gas-phase dissociative ionization e⁻ + ZnEt2(NMe3) → ZnEt(NMe3) + C2H5⁺ + 2 e⁻
functional: ωB97M-V//ωB97X-D3(BJ)
remark: not checked against measurements
thermodynamic threshold (T = 0 K): 10.91 eV

gas-phase dissociative electron attachment e⁻ + ZrMeF2 → ZrMeF + F⁻
functional: ωB97M-V//ωB97X-D3(BJ)
remark: not checked against measurements; a ground state's spin is unsure
thermodynamic threshold (T = 0 K): 3.64 eV

gas-phase dissociative ionization e⁻ + HfCp2F2 → HfCp2F⁺ + F + 2 e⁻
functional: PBE0-D3(BJ)//ωB97X-D3(BJ)
remark: not checked against measurements
thermodynamic threshold (T = 0 K): 11.89 eV

gas-phase dissociative electron attachment e⁻ + Mo(NtBu)Me2 → Mo(NtBu)Me⁻ + CH3
functional: ωB97M-V//ωB97X-D3(BJ)
remark: not checked against measurements
thermodynamic threshold (T = 0 K): 1.72 eV

the gas-phase dissociative ionization e⁻ + SiHCl2I → SiHCl2 + I⁺ + 2 e⁻
functional: r²SCAN-D4//ωB97X-D3(BJ)
remark: not checked against measurements
thermodynamic threshold (T = 0 K): 13.41 eV

the gas-phase dissociative electron attachment e⁻ + Rh(allyl)2 → Rh(allyl)⁻ + allyl
functional: CCSD(T)//ωB97X-D3(BJ)
remark: not checked against measurements
thermodynamic threshold (T = 0 K): 2.32 eV

the gas-phase dissociative ionization e⁻ + PbF4 → PbF3 + F⁺ + 2 e⁻
functional: ωB97M-V//ωB97X-D3(BJ)
remark: not checked against measurements
thermodynamic threshold (T = 0 K): 20.48 eV

gas-phase electron-impact dissociative ionization BH(PH3) + e⁻ → H⁺ + B(PH3) + 2e⁻
functional: ωB97M-V//ωB97X-D3(BJ)
remark: not checked against measurements; a ground state's spin is unsure
thermodynamic threshold (T = 0 K): 17.33 eV